## Cu2MnGaS4 (I-42m), at 300 K
DFT (r2SCAN) results
percentage ratio of third-order to harmonic forces under classical thermal sampling: 22
Γ_4ph as a percentage of Γ_total for heat-carrying phonons: 18
percentage contribution of tunneling to thermal conductivity: 1